Computed values

Y<sub>2</sub>Ir<sub>5</sub>P<sub>2</sub> [P4/mmm] was studied in r2SCAN meta-GGA, where its real part of the dielectric function at 633 nm equals 5.3 and its Im(ε) at 633 nm equals 27.
Within r2SCAN meta-GGA, ZrTi<sub>2</sub>Ir<sub>3</sub> [P4/mmm] is found to have a small-sphere absorption in water over the 400–700 nm range of 9.5 μm²/μm³ and a small-sphere absorption in water over the 700–1350 nm range of 4.2 μm²/μm³.
Y<sub>6</sub>BiSb<sub>2</sub>Te<sub>3</sub> [C2/m] was studied in r2SCAN+rVV10, where its elastic stiffness constant C<sub>11</sub> equals 149 GPa, its elastic stiffness constant C<sub>12</sub> equals 20.1 GPa, its elastic stiffness constant C<sub>13</sub> equals 24.0 GPa, its elastic stiffness constant C<sub>22</sub> equals 114 GPa, its elastic stiffness constant C<sub>23</sub> equals 62.9 GPa and its elastic stiffness constant C<sub>33</sub> equals 108 GPa.
Rb<sub>2</sub>Na<sub>2</sub>BaSb<sub>2</sub> [R-3m] was studied in r2SCAN+rVV10, where its Rb 4p orbital occupancy per atom equals 6.0, its occupied Rb 4p band center relative to the valence band maximum equals -12.34 eV, its Ba 5p orbital occupancy per atom equals 6.0, its occupied Ba 5p band center relative to the valence band maximum equals -13.64 eV, its Sb 5s orbital occupancy per atom equals 1.8 and its occupied Sb 5s band center relative to the valence band maximum equals -7.65 eV.
Within r2SCAN meta-GGA, TiVW [P4/nmm] is found to have an asymmetry parameter of the electric field gradient at W of 0.00.
Li<sub>3</sub>MnN<sub>2</sub> [Cmcm] was studied in r2SCAN meta-GGA, where its plasma frequency ω<sub>p</sub> equals 1.77 eV, its v<sub>F</sub>,rms equals 2.30 ×10⁵ m/s, its ρλ equals 42.3 ×10⁻¹⁶ Ω m², its minimum plasma frequency equals 0.75 eV, its maximum plasma frequency equals 2.71 eV and its ρ × λ (best axis) equals 21.8 ×10⁻¹⁶ Ω m².
Within r2SCAN meta-GGA, Ba<sub>2</sub>Sr<sub>5</sub>Ca<sub>5</sub> [C2/m] is found to have an elastic stiffness constant C<sub>44</sub> of 10.2 GPa, an elastic stiffness constant C<sub>55</sub> of 9.1 GPa, an elastic stiffness constant C<sub>66</sub> of 11.9 GPa, an elastic stiffness constant C<sub>15</sub> of -0.2 GPa, an elastic stiffness constant C<sub>25</sub> of -0.2 GPa and an elastic stiffness constant C<sub>35</sub> of 0.2 GPa.
Sr<sub>2</sub>Pd<sub>4</sub>AlGe<sub>3</sub> [P-4m2] was studied in r2SCAN meta-GGA, where its bulk modulus equals 92 GPa.